zinc-blende SiGe in F-43m, Hg on Si's site, an ordered alloy, charge -1, spin 1/2, about Cs symmetry, nucleus: Si with 4 Ge at 2.40 Å, 5.97 Å from the atom with the most spin, mean of 2 alike by r2SCAN on HSE06 geometries (remark: sensitive to the k-mesh) -> Voronoi atomic spin population ρ 0.016 electrons